Computed values

| crystal | space group | system | theory | remark | γ_surf [J/m^2] |
|---|---|---|---|---|---|
| Cu2AgSbTe4 (111) surface | I-42m | - | r2SCAN+rVV10 | - | 0.43 |
| BaSn3S4 | Pm | (110) surface | r2SCAN | perhaps lowered by a distortion | 0.29 |
| AlInMgO4 (112) surface | Cmcm | - | r2SCAN | - | 1.16 |
| PbLa3N (100) surface | Pm-3m | - | r2SCAN+rVV10 | - | 0.95 |
| PbSn3 | P-4m2 | (211) surface | r2SCAN | - | 0.60 |
| Ta2HfB4 (001) surface | Immm | - | r2SCAN | - | 4.05 |
| B2 AlIr (210) surface | Pm-3m | - | PBEsol | - | 2.46 |
| TiSc4Zn3Ag8F28 (100) surface | Pm | - | r2SCAN | - | 0.41 |
| Ba7SrZn16O24 | Fmmm | (011) surface | r2SCAN | - | 1.00 |
| Hf2CuSi4 | Cmcm | (061) surface | PBEsol | - | 1.88 |
| chalcopyrite SnBeP2 (001) surface | - | - | r2SCAN+rVV10 | - | 1.21 |
| InSn2Sb | I-42d | (112) surface | r2SCAN+rVV10 | - | 0.53 |
| V4Ti2O9 (01-12) surface | P-3c1 | - | r2SCAN | - | 1.43 |
| Th5Ge4Se | Immm | (001) surface | r2SCAN+rVV10 | - | 1.33 |
| LiAlTe2 | I-42d | (110) surface | r2SCAN | - | 0.39 |
| ZnHf3N (010) surface | Cmcm | - | r2SCAN | - | 2.18 |